Crystal, Symmetry, Functional, Result, lab value
LaI3, Cmcm, r2SCAN+rVV10, mean in-plane effective mass of holes mh* 0.53 m_e, -
KAlSiO4, P31c, r2SCAN+rVV10, mass density 2.65 g/cm3; energy above the convex hull of competing phases -52 meV/atom; cohesion energy 6.04 eV atom⁻¹, KAlSiO4 (kaliophilite): density 2.65 g/cm³ (X-ray density)